Simulation summary

1. Ta2Fe3Ga in P63/mmc: DFT (r2SCAN) shear elastic modulus 106 GPa, Young's modulus 268 GPa
2. CuHg2BSe4 in I-42m, No. 121: r2SCAN+rVV10 shear elastic modulus 20 GPa, Young's modulus 54 GPa
3. ordered CdTe0.25S0.75 in P-43m, No. 215: r2SCAN+rVV10 shear elastic modulus 15 GPa, Young's modulus 41 GPa
4. Sr5Cu2O8 in I4/mmm: r2SCAN+U shear elastic modulus 48 GPa, Young's modulus 125 GPa
5. YAu in Cmcm, No. 63: DFT (r2SCAN) shear elastic modulus 16 GPa, Young's modulus 47 GPa
6. Sm2MgSe4 in Fd-3m: DFT (r2SCAN) shear elastic modulus 20 GPa, Young's modulus 54 GPa
7. Ba3Sr4O7 in R-3m: DFT (r2SCAN) shear elastic modulus 48 GPa, Young's modulus 121 GPa
8. CdSnGeAsP in P1, No. 1: DFT (r2SCAN) shear elastic modulus 31 GPa, Young's modulus 78 GPa
9. V6AlSn in Pm-3, No. 200: DFT (r2SCAN) shear elastic modulus 67 GPa, Young's modulus 169 GPa
10. Nb5Ga3 in I4/mcm, No. 140: DFT (r2SCAN) shear elastic modulus 85 GPa, Young's modulus 220 GPa
11. UAl in Pmma, No. 51: DFT (r2SCAN) shear elastic modulus 96 GPa, Young's modulus 221 GPa
12. YHf5N6 in C2/m, No. 12: DFT (r2SCAN) shear elastic modulus 166 GPa, Young's modulus 410 GPa
13. ReAlGe in I4mm, No. 107: DFT (r2SCAN) shear elastic modulus 164 GPa, Young's modulus 390 GPa
14. RbBS2 in R-3c, No. 167: r2SCAN+rVV10 shear elastic modulus 5 GPa, Young's modulus 14 GPa
15. Ca4SiN4 in P2_1/c, No. 14: DFT (r2SCAN) shear elastic modulus 49 GPa, Young's modulus 126 GPa
16. Ba2In2Se5 in Pbca, No. 61: DFT (r2SCAN) shear elastic modulus 16 GPa, Young's modulus 40 GPa